[PBE0-D3(BJ)//ωB97X-D3(BJ)] the gas-phase protolysis Sc(acac)3 + HI → Sc(acac)2I + Hacac, Hacac: acetylacetone (enol), acac: acetylacetonate (remark: the same calculation in ωB97M-V missed its lab check on transition metals' reaction enthalpies): enthalpy change from reactants to products at 298 K = 23.0 kJ mol⁻¹
[PW6B95-D3(BJ)//ωB97X-D3(BJ)] the gas-phase ligand exchange SiH3N(CH3)2 + SiCl(CH3)3 → SiH2ClN(CH3)2 + SiH(CH3)3 (remark: not checked against measurements): enthalpy change from reactants to products at 298 K = 0.1 kJ mol⁻¹
[CCSD(T)//ωB97X-D3(BJ)] vapor-phase conversion of GaH(CH3)2 and AlH3 into GaH2(CH3) and AlH2(CH3) by exchange of ligands (remark: not checked against measurements): enthalpy change from reactants to products at 298 K = -6.9 kJ mol⁻¹
[PBE0-D3(BJ)//ωB97X-D3(BJ)] gas-phase oxidative addition IrCp + NH3 → IrH(NH2)Cp (remark: the same calculation in ωB97M-V missed its lab check on transition metals' reaction enthalpies; strong spin-orbit coupling is left out): enthalpy change from reactants to products at 298 K = -296.8 kJ mol⁻¹
[ωB97M-V//ωB97X-D3(BJ)] the gas-phase protolysis BH(CH3)2 + H2 → BH2CH3 + CH4: enthalpy change from reactants to products at 298 K = -1.9 kJ mol⁻¹, free enthalpy of reaction Δ_rG at 100 °C and 1 bar = -7.3 kJ mol⁻¹, free enthalpy of reaction Δ_rG at 200 °C and 1 bar = -8.6 kJ mol⁻¹, free enthalpy of reaction Δ_rG at 300 °C and 1 bar = -9.6 kJ mol⁻¹, free enthalpy of reaction Δ_rG at 400 °C and 1 bar = -10.3 kJ mol⁻¹
[ωB97M(2)//PBE0-D3(BJ)] gas-phase reaction CH3CH2NCH2 → CH2NCH2 + CH3 (remark: not checked against measurements): molar enthalpy of reaction at 298 K = 333.4 kJ mol⁻¹
[PW6B95-D3(BJ)//ωB97X-D3(BJ)] gas-phase ligand exchange Cu(hfac)(cod) + AlH3 → CuH(cod) + AlH2(hfac), cod: 1,5-cyclooctadiene, hfac: hexafluoroacetylacetonate (remark: not checked against measurements): enthalpy change from reactants to products at 298 K = -61.2 kJ mol⁻¹
[PW6B95-D3(BJ)//ωB97X-D3(BJ)] protolytic elimination of HF from RuOF4 + HBr to form RuOBrF3 in the gas phase (remark: the same calculation in ωB97M-V missed its lab check on transition metals' reaction enthalpies): enthalpy change from reactants to products at 298 K = -62.8 kJ mol⁻¹
[ωB97M-V//ωB97X-D3(BJ)] gas-phase protolysis Pt(CH3)2(cod) + PH3 → Pt(CH3)(PH2)(cod) + CH4, cod: 1,5-cyclooctadiene (remark: this method missed its lab check on transition metals' reaction enthalpies): enthalpy change from reactants to products at 298 K = -86.4 kJ mol⁻¹, free enthalpy of reaction Δ_rG at 100 °C and 1 bar = -83.3 kJ mol⁻¹, free enthalpy of reaction Δ_rG at 200 °C and 1 bar = -82.3 kJ mol⁻¹, free enthalpy of reaction Δ_rG at 300 °C and 1 bar = -81.3 kJ mol⁻¹, free enthalpy of reaction Δ_rG at 400 °C and 1 bar = -80.2 kJ mol⁻¹
[PBE0-D3(BJ)//ωB97X-D3(BJ)] protolytic elimination of HF from Ta(NH2)3F2 + NH3 to form Ta(NH2)4F in the gas phase (remark: the same calculation in ωB97M-V missed its lab check on transition metals' reaction enthalpies): enthalpy change from reactants to products at 298 K = 102.4 kJ mol⁻¹
[PW6B95-D3(BJ)//ωB97X-D3(BJ)] abstraction reaction OH + Ta(N(CH3)2)5 → Ta(CH3NCH2)(N(CH3)2)4 + H2O (gas phase) (remark: the same calculation in ωB97M-V missed its lab check on transition metals' reaction enthalpies): enthalpy change from reactants to products at 298 K = -130.3 kJ mol⁻¹
[CCSD(T)//ωB97X-D3(BJ)] the gas-phase silylation RuOF4 + SiH2Cl2 → RuO(SiHCl2)F3 + HF (remark: not checked against measurements; a species has a lower, rearranged form): enthalpy change from reactants to products at 298 K = -109.0 kJ mol⁻¹
[CCSD(T)//ωB97X-D3(BJ)] the gas-phase protolysis BHCl2 + H2 → BH2Cl + HCl: enthalpy change from reactants to products at 298 K = 75.3 kJ mol⁻¹
[ωB97M-V//ωB97X-D3(BJ)] gas-phase oxidative addition of H2S to Rh(Me-amd)(CO)2 to give RhH(Me-amd)(SH)(CO)2, Me-amd: N,N'-dimethylacetamidinate (remark: this method missed its lab check on transition metals' reaction enthalpies; a species has a lower, rearranged form): enthalpy change from reactants to products at 298 K = 10.4 kJ mol⁻¹, free enthalpy of reaction Δ_rG at 100 °C and 1 bar = 67.9 kJ mol⁻¹, free enthalpy of reaction Δ_rG at 200 °C and 1 bar = 83.5 kJ mol⁻¹, free enthalpy of reaction Δ_rG at 300 °C and 1 bar = 98.9 kJ mol⁻¹, free enthalpy of reaction Δ_rG at 400 °C and 1 bar = 114.1 kJ mol⁻¹
[r2SCAN-D4//ωB97X-D3(BJ)] the gas-phase protolysis Sc(MeCp)3 + HCOOH → Sc(HCOO)(MeCp)2 + MeCpH, MeCpH: 1-methylcyclopentadiene (remark: the same calculation in ωB97M-V missed its lab check on transition metals' reaction enthalpies): enthalpy change from reactants to products at 298 K = -141.3 kJ mol⁻¹
[PBE0-D3(BJ)//ωB97X-D3(BJ)] protolytic elimination of HI from TiClI3 + HCl to form TiCl2I2 in the gas phase (remark: the same calculation in ωB97M-V missed its lab check on transition metals' reaction enthalpies): enthalpy change from reactants to products at 298 K = -7.0 kJ mol⁻¹
[ωB97M-V//ωB97X-D3(BJ)] the gas-phase oxidative addition RhCl(PF3) + H2S → RhH(SH)Cl(PF3) (remark: this method missed its lab check on transition metals' reaction enthalpies): enthalpy change from reactants to products at 298 K = -96.3 kJ mol⁻¹, free enthalpy of reaction Δ_rG at 100 °C and 1 bar = -38.4 kJ mol⁻¹, free enthalpy of reaction Δ_rG at 200 °C and 1 bar = -22.7 kJ mol⁻¹, free enthalpy of reaction Δ_rG at 300 °C and 1 bar = -7.3 kJ mol⁻¹, free enthalpy of reaction Δ_rG at 400 °C and 1 bar = 8.0 kJ mol⁻¹
[r2SCAN-D4//ωB97X-D3(BJ)] vapor-phase conversion of BBr2CH2CH3 and Zn(C2H5)2 into BBr(CH2CH3)2 and Zn(C2H5)Br by exchange of ligands (remark: not checked against measurements): enthalpy change from reactants to products at 298 K = -118.2 kJ mol⁻¹
[CCSD(T)//ωB97X-D3(BJ)] protolytic elimination of HF from RuO(NH2)F3 + NH3 to form RuO(NH2)2F2 in the gas phase (remark: the same calculation in ωB97M-V missed its lab check on transition metals' reaction enthalpies): enthalpy change from reactants to products at 298 K = -46.7 kJ mol⁻¹
[PW6B95-D3(BJ)//ωB97X-D3(BJ)] gas-phase protolysis Rh(hfac)(CO)2 + HN(CH3)2 → Rh(N(CH3)2)(CO)2 + Hhfac, Hhfac: hexafluoroacetylacetone (enol), hfac: hexafluoroacetylacetonate (remark: the same calculation in ωB97M-V missed its lab check on transition metals' reaction enthalpies): enthalpy change from reactants to products at 298 K = 149.3 kJ mol⁻¹
[ωB97M-V//ωB97X-D3(BJ)] gas-phase ligand exchange NiCp(NO) + Al(CH3)3 → Ni(CH3)(NO) + Al(CH3)2Cp (remark: not checked against measurements; spin-contaminated): enthalpy change from reactants to products at 298 K = 135.4 kJ mol⁻¹, free enthalpy of reaction Δ_rG at 100 °C and 1 bar = 123.5 kJ mol⁻¹, free enthalpy of reaction Δ_rG at 200 °C and 1 bar = 120.5 kJ mol⁻¹, free enthalpy of reaction Δ_rG at 300 °C and 1 bar = 117.4 kJ mol⁻¹, free enthalpy of reaction Δ_rG at 400 °C and 1 bar = 114.3 kJ mol⁻¹
[PW6B95-D3(BJ)//ωB97X-D3(BJ)] gas-phase reaction MoO2(acac)2 + cyclo[NHSiH2NHSiH2] → MoO2(NHSiH2NHSiH2OC(CH3)(CHC(O)(CH3)))(acac), second reactant: a molecular model of a silazane ring of two Si; surface modeled: silicon nitride; acac: acetylacetonate (remark: not checked against measurements; a structure keeps a stray imaginary mode): enthalpy change from reactants to products at 298 K = -76.5 kJ mol⁻¹
[r2SCAN-D4//ωB97X-D3(BJ)] gas-phase ligand exchange Rh(EtCp)(cod) + AlCl3 → Rh(cod)Cl + Al(EtCp)Cl2, cod: 1,5-cyclooctadiene (remark: not checked against measurements): enthalpy change from reactants to products at 298 K = 123.1 kJ mol⁻¹
[ωB97M-V//ωB97X-D3(BJ)] protolytic elimination of HCl from TiCl4 + HBr to form TiBrCl3 in the gas phase (remark: this method missed its lab check on transition metals' reaction enthalpies): enthalpy change from reactants to products at 298 K = 1.3 kJ mol⁻¹, free enthalpy of reaction Δ_rG at 100 °C and 1 bar = -2.1 kJ mol⁻¹, free enthalpy of reaction Δ_rG at 200 °C and 1 bar = -2.9 kJ mol⁻¹, free enthalpy of reaction Δ_rG at 300 °C and 1 bar = -3.6 kJ mol⁻¹, free enthalpy of reaction Δ_rG at 400 °C and 1 bar = -4.3 kJ mol⁻¹
[ωB97M-V//ωB97X-D3(BJ)] the gas-phase ligand exchange NbH3Cp2 + Al(CH3)3 → NbH3(CH3)Cp + Al(CH3)2Cp (remark: not checked against measurements): enthalpy change from reactants to products at 298 K = 214.1 kJ mol⁻¹, free enthalpy of reaction Δ_rG at 100 °C and 1 bar = 197.3 kJ mol⁻¹, free enthalpy of reaction Δ_rG at 200 °C and 1 bar = 192.8 kJ mol⁻¹, free enthalpy of reaction Δ_rG at 300 °C and 1 bar = 188.1 kJ mol⁻¹, free enthalpy of reaction Δ_rG at 400 °C and 1 bar = 183.4 kJ mol⁻¹
[r2SCAN-D4//ωB97X-D3(BJ)] isolated-molecule (gas-phase) reaction Al(CH3CH(CH3)O)(CH3)(OH) + H2O → Al(CH3CH(CH3)O)(OH)2 + CH4: enthalpy change from reactants to products at 298 K = -135.0 kJ mol⁻¹
[ωB97M-V//ωB97X-D3(BJ)] vapor-phase conversion of TiH2F2 and SiH4 into TiH3F and SiH3F by exchange of ligands (remark: not checked against measurements): enthalpy change from reactants to products at 298 K = 106.1 kJ mol⁻¹, free enthalpy of reaction Δ_rG at 100 °C and 1 bar = 102.9 kJ mol⁻¹, free enthalpy of reaction Δ_rG at 200 °C and 1 bar = 102.0 kJ mol⁻¹, free enthalpy of reaction Δ_rG at 300 °C and 1 bar = 101.1 kJ mol⁻¹, free enthalpy of reaction Δ_rG at 400 °C and 1 bar = 100.2 kJ mol⁻¹
[r2SCAN-D4//ωB97X-D3(BJ)] vapor-phase conversion of Pt(CH3)Cl(CO)2 and Al(CH3)3 into Pt(CH3)2(CO)2 and Al(CH3)2Cl by exchange of ligands (remark: not checked against measurements): enthalpy change from reactants to products at 298 K = -73.0 kJ mol⁻¹
[PBE0-D3(BJ)//ωB97X-D3(BJ)] gas-phase ligand exchange Ni(Me-amd)2 + SiH2Cl2 → Ni(Me-amd)Cl + SiH2ClN(C(CH3)(NCH3))(CH3), Me-amd: N,N'-dimethylacetamidinate (remark: not checked against measurements): enthalpy change from reactants to products at 298 K = -21.9 kJ mol⁻¹
[r2SCAN-D4//ωB97X-D3(BJ)] vapor-phase GeH2 insertion into a bond of SiH2I2 producing GeH2ISiH2I: enthalpy change from reactants to products at 298 K = -199.3 kJ mol⁻¹
[r2SCAN-D4//ωB97X-D3(BJ)] protolytic elimination of H2 from GeH2F2 + HF to form GeHF3 in the gas phase: enthalpy change from reactants to products at 298 K = -67.4 kJ mol⁻¹
[PBE0-D3(BJ)//ωB97X-D3(BJ)] gas-phase abstraction Ru(chd)(CO)3 + F → Ru(cyclo[CH2CHCHCHCHCH])(CO)3 + HF, chd: 1,3-cyclohexadiene (remark: the same calculation in ωB97M-V missed its lab check on transition metals' reaction enthalpies): enthalpy change from reactants to products at 298 K = -196.1 kJ mol⁻¹